First-principles data

r2SCAN predicts that HfYbO3 (space group Pnma, No. 62) has a ρ of 10.45 g cm⁻³ and an E_coh of 7.00 eV per atom.